First-principles data

SnLiKN2 [P-4m2, #115] (+1% isotropic strain within the (100) plane) was studied in r2SCAN, where its calculated band gap equals 0.82 eV.
Within PET-OMAD-S (machine-learned potential), BiHg2Br [P3m1, #156] is found to have a formation energy per atom of -0.12 eV per atom.
Within LDA, Heusler TaRu2Al [Fm-3m] is found to have a lowest q = 0 optical phonon frequency ν_opt (minus sign if imaginary) of 177.7 cm^-1.
GaInNSb [P3m1, #156] was studied in PBE, where its B0 equals 63 GPa.
Within PBE, Cs2ZrWCl6 [P-3m1] (remark: without LO-TO splitting) is found to have a highest optical phonon frequency at Γ of 266 cm^-1.
In2V4BO [P-3m1, #164] was studied in PBEsol, where its volume per atom equals 13.5 Å^3/atom.
FeSe [Cmme, #67] (uniaxially strained by +3% along [010], zero transverse strain) was studied in rev-vdW-DF2, where its average nearest-neighbor distance equals 2.338 angstrom, its shortest Fe–X distance (X in the first shell) equals 2.338 angstrom and its distance from Fe to its farthest first-shell neighbor equals 2.667 angstrom.
SnPbO2 [Pma2, #28] was studied in HSE06@PBE, where its calculated Eg^dir equals 2.675 eV.